First-principles data

compound  space group  functional  remark  formation energy referenced to the Cm phases of NaLi3Sr2S4 and NaAg3Sr2S4 [meV atom⁻¹]
NaLi2AgSr2S4  Cm  HISS+SOC  doubtful: it includes the strain energy of another functional's geometry  2.860